First-principles data

Q: What does DFT (r2SCAN) give for Zr₃HfSb₂P₂ (space group P3m1)?
A: The bulk elastic modulus is 122 GPa.

Q: What does DFT (PBEsol) give for Co₂Mn₃Te₆ (space group R3̄)?
A: The bulk elastic modulus is 65 GPa.

Task: estimate the DFT (PBEsol) result for Mo₈W (space group I4/mmm).
Answer: bulk elastic modulus 285 GPa

Task: estimate the rev-vdW-DF2 result for W₄Se₅Te₃ (space group P3m1).
Answer: bulk elastic modulus 47 GPa

Q: What does MACE-MPA-0 (machine-learned potential) give for Al₂NiPtCo₂ (space group P4mm)?
A: The bulk elastic modulus is 188 GPa.

Q: What does SevenNet-0 (machine-learned potential) give for BiMgRb (space group P4/nmm)?
A: The bulk elastic modulus is 19 GPa.

Task: estimate the PET-OMat-S (machine-learned potential) result for Mg₅S₃Te₂ (space group Immm).
Answer: bulk elastic modulus 58 GPa

Task: estimate the DFT (PBEsol) result for Fe4Pt3Ni (space group P4/mmm).
Answer: bulk elastic modulus 227 GPa

Task: estimate the EAM (force field) result for Al₃Cu₄Ag (space group P3m1).
Answer: bulk elastic modulus 101 GPa

Task: estimate the MACE-MPA-0 (machine-learned potential) result for PtNiCo₈Ir₂ (space group C2).
Answer: bulk elastic modulus 220 GPa

Q: What does DFT (PBEsol) give for Ni₄PtFe₂Mn (space group Amm2)?
A: The bulk elastic modulus is 209 GPa.

Task: estimate the SevenNet-0 (machine-learned potential) result for AuLa₃S₆ (space group P1̄).
Answer: bulk elastic modulus 47 GPa

Q: What does DFT (PBEsol) give for Pd₂Cs₄Te₃Se (space group Pm)?
A: The bulk elastic modulus is 24 GPa.

Task: estimate the DFT (r2SCAN) result for LaCN2F (space group P21/m).
Answer: bulk elastic modulus 93 GPa

Task: estimate the DFT (PBEsol) result for PdPtZrMg (space group F4̄3m).
Answer: bulk elastic modulus 151 GPa

Task: estimate the PET-MAD-S 1.6 (machine-learned potential) result for In₂ZnPdIr₂TiHf₂ (space group Amm2).
Answer: bulk elastic modulus 145 GPa

Task: estimate the PET-MAD-S 1.6 (machine-learned potential) result for Sn₄Zn₂Sr₃ (space group C2/m).
Answer: bulk elastic modulus 36 GPa

Q: What does DFT (PBEsol) give for MoNbTaP₃ (space group Cm)?
A: The bulk elastic modulus is 216 GPa.

Q: What does PET-MAD-S 1.6 (machine-learned potential) give for InAg₆Sr₂ (space group P3̄m1)?
A: The bulk elastic modulus is 54 GPa.

Q: What does EAM (force field) give for AgCu₃Pt₆W₂ (space group I4mm)?
A: The bulk elastic modulus is 193 GPa.

Task: estimate the MACE-MPA-0 (machine-learned potential) result for TlY₂RbS₄ (space group P6̄m2).
Answer: bulk elastic modulus 41 GPa

Q: What does DFT (PBEsol) give for AuPt₂Ba₆ (space group P3̄1m)?
A: The bulk elastic modulus is 14 GPa.

Q: What does SevenNet-l3i5+D3(BJ) (machine-learned potential) give for Sr₂TeBr₂ (space group R3̄m)?
A: The bulk elastic modulus is 18 GPa.

Q: What does BLYP give for BiCuRb₂Cs₃Sb (space group R3m)?
A: The bulk elastic modulus is 12 GPa.

Task: estimate the DFT (r2SCAN) result for Mn₃MoTi₂ (space group P4/mmm).
Answer: bulk elastic modulus 192 GPa

Q: What does DFT (PBEsol) give for TiPdP (space group Pnma)?
A: The bulk elastic modulus is 192 GPa.

Task: estimate the DFT (PBEsol) result for Y3Au4Ga2 (space group C2/m).
Answer: bulk elastic modulus 103 GPa

Q: What does DFT (PBEsol) give for PdRb₂O₂ (space group Cmc2₁)?
A: The bulk elastic modulus is 56 GPa.

Q: What does SevenNet-0 (machine-learned potential) give for Ag4TeO5 (space group I4/m)?
A: The bulk elastic modulus is 62 GPa.

Q: What does PET-OMAD-S (machine-learned potential) give for Be₂CdSeS₂ (space group Cc)?
A: The bulk elastic modulus is 74 GPa.

Task: estimate the DFT (PBEsol) result for Cd₂Si₂As₃P (space group C2).
Answer: bulk elastic modulus 71 GPa

Q: What does rVV10 give for WTaS₂Se₂ (space group R3m)?
A: The bulk elastic modulus is 54 GPa.